Calculated properties

Au(001) on ReB2(10−10) (rhenium diboride structure); r2SCAN+rVV10; interfacial cleavage energy 3.26 J m-2; metal–substrate work of adhesion W_a (not exceeding 2σ_metal) 2.79 J m-2; wetting angle θ 0 °; separation between the metal and substrate slabs 2.05 Å
Fd-3m LiGa(100)/P2₁2₁2₁ Rb₂S₅(001) stack; r2SCAN+rVV10 (remark: this method failed a lab check: work of separation); work of separation (WoS) 1.09 J m-2